When dichromium phosphide (Cr2P) (space group P21/m) is calculated with DFT-r2SCAN, the ΔHf is -0.25 eV per atom. When Li12Ag12Cu10Se3I32 (space group P2) is calculated with r2SCAN+rVV10, the ΔHf is -0.55 eV per atom. We ran DFT-r2SCAN on Tb5ZrN6 (space group P63/mmc) and found that its ΔHf is -1.90 eV per atom. When Li2NiZnAs2 (space group P-4m2) is calculated with r2SCAN+rVV10, the ΔHf is -0.44 eV per atom.